Computed values

Within r²SCAN, ScFe4Al (space group F-43m) is found to have an interband ε2 (3 eV) of 15 and an interband ε2 (5 eV) of 9.0. Within r²SCAN, NaHg₅ (space group Cmmm) is found to have an interband ε2 (0.5 eV) of 35, an interband ε2 (0.75 eV) of 29, an interband ε2 (1 eV) of 11, an interband ε2 (1.25 eV) of 12, an interband ε2 (1.5 eV) of 12 and an interband ε2 (2 eV) of 17.